We ran GGA-PBEsol on the band of the Si-O stretch of OH bonded to Si (mixed with the motion of the slab's own bonds; one mode per cell) at the reacting site after the step O-HfBr3* + H2S → O-HfBr2(SH)* + HBr (earlier: HfBr4 binds at O-H and loses Br as HBr) on α-cristobalite SiO2(101) with 4.9 single silanols per nm² (1.6 nm² cell) (remark: not checked against measurements; the product may have lower forms) and found that its IR intensity per cell with the field normal to the surface is 40 km/mol.